Simulation summary

According to PET-OMat-S (machine-learned potential), a (111) slab of α-Ge (19.7 Å thick hydrogen-passivated film) has an excess energy per unit surface area vs. the bulk and free H2 molecules of 0.215 J/m².
According to PET-MAD-S 1.6 (machine-learned potential), a (11-20) slab of SiGe (space group P-6m2, #187) (9.8 Å thick hydrogen-passivated film) has an excess energy per unit surface area vs. the bulk and free H2 molecules of 0.337 J/m².
According to LDA, the (110) surface of 3C-SiC (space group F-43m) (6.1 Å film, hydrogen-capped) has an excess energy per unit surface area vs. the bulk and free H2 molecules of -0.175 J/m².
At the LDA level, a (110) slab of Si (space group C2/m, #12) (10.2 Å thick hydrogen-passivated film) (remark: doubtful: it includes the strain energy of another functional's geometry) shows an excess energy per unit surface area vs. the bulk and free H2 molecules of -0.106 J/m².